Simulation summary

ScAu4Zn3 in P4/mmm by r²SCAN => average volume per atom 17 Å^3/atom
SrCuRuGe2 in I-4m2, No. 119 by HISS => calculated band gap Eg 0.0 eV
YGaAl3N5 in Imm2, No. 44, +0.5% isotropic strain within the (100) plane by TASK => calculated band gap Eg 3.2 eV
Al2Cl2IBr3 in P1 by r²SCAN+D4 (remark: doubtful: it includes the strain energy of another functional's geometry) => heat of formation -1.5 eV per atom